Computed values

According to r²SCAN, the (10-11) surface of AgCu2Sn4 (space group R-3m) (3.7 Å film) has a calculated bandgap of 0.00 eV. According to TM, Cu substituting for Pd (site 3 of 4) in Pd9NiIn2 (space group P4/mmm) (1 in 18) (remark: doubtful) has an electron spin polarization in an energy window around E$_{F}$ of -22.54 %, a total magnetic moment per cell of 2.881 Bohr magnetons and a maximum atom-resolved spin moment of 0.732 Bohr magnetons.